At the DD-r2SCAN + one-dimensional multiphonon theory with HSE06 coupling level, a La–Zr defect pair (La_Hf–Zr_Hf) in baddeleyite-type HfO2 (N↑ − N↓ equivalent to 2 μB at q = +1 and 1 μB at q = 0) (remark: the host also self-traps holes; from an extrapolated curve; near or past the s-wave limit, so it only shows fast capture; such values missed their lab check badly, and real capture can be far faster) shows a direct multiphonon hole capture cross-section at 300 K, charge state 0 of 5.3e-14 cm².